Simulation summary

Formula & Space group & System & Method & γ$_{surf}$ [J/m2] \\
\hline
B20 AuBe & - & (110) slab, Be-terminated, with AuBe beneath & DFT-r2SCAN & 1.39 \\
monoclinic C$_{6}$H$_{8}$CdI$_{2}$N$_{4}$ & C2/c, no. 15 & (100) slab, H-terminated, with C beneath & r2SCAN+rVV10 & 0.11 \\
orthorhombic Mg$_{5}$Ga$_{2}$ & Ibam, no. 72 & (010) slab, Mg-terminated, with Ga beneath & DFT-r2SCAN & 0.86 \\
α-CuNb$_{2}$O$_{6}$ & - & (011) slab, O-terminated, with O, Nb, O, NbO, 2 O, O and Nb beneath & DFT-r2SCAN & 1.00 \\
triclinic Mn$_{3}$Sb$_{4}$(N$_{2}$H$_{4}$)$_{2}$(OH)$_{2}$S$_{8}$ & P$\bar{1}$, no. 2 & (100) slab, SbH$_{2}$S-terminated, with H beneath & r2SCAN+rVV10 & 0.24 \\
rhombohedral Sc$_{6}$WO$_{12}$ & R$\bar{3}$, no. 148 & (0001) slab, terminated by 3 O, with 3 O and 3 Sc beneath & DFT-r2SCAN & 0.90 \\
triclinic BaCoS$_{2}$ & P$\bar{1}$, no. 2 & (010) slab, S-terminated, with Ba beneath & DFT-r2SCAN & 0.34 \\
Zr6GaC4 & Cmcm & (010) surface, ending in 2 Zr over Ga & DFT-r2SCAN & 2.78 \\
SrV4O10 & P-1 & (010) surface, ending in VO2 over O & r2SCAN+U & 0.86 \\
triclinic V$_{7}$O$_{13}$ & P$\bar{1}$, no. 2 & (103) slab, terminated by half a layer of O, with half a layer of O and O beneath & DFT-r2SCAN & 0.77 \\
triclinic HfTiO$_{4}$ & P$\bar{1}$, no. 2 & (001) slab, O-terminated, with O and Hf beneath & DFT-r2SCAN & 0.99 \\
monoclinic C$_{5}$H$_{4}$N$_{2}$O$_{5}$Pb & P2$_{1}$/c, no. 14 & (10$\bar{1}$) slab, terminated by H (out of CHN), with half a layer of Pb$_{2}$H$_{2}$O$_{2}$, CN (out of CHN) and H$_{2}$O$_{2}$ beneath & r2SCAN+rVV10 & 0.35 \\
tetragonal Pt$_{4}$Si & P4/nmm, no. 129 & (100) slab, Pt$_{4}$Si-terminated, with Pt$_{4}$Si beneath & DFT-r2SCAN & 1.84 \\
orthorhombic MoCr$_{2}$C & Cmcm, no. 63 & (100) slab, MoCr$_{2}$C-terminated, with MoCr$_{2}$C beneath & DFT-r2SCAN & 3.65 \\
tetragonal BaCu$_{2}$O$_{2}$ & I4$_{1}$/amd, no. 141 & (101) slab, terminated by half a layer of Cu, with BaO beneath & DFT-r2SCAN & 0.84 \\
γ′-Fe$_{3}$PtN & - & (110) slab, terminated by half a layer of Fe, with FePtN beneath & DFT-r2SCAN & 2.01 \\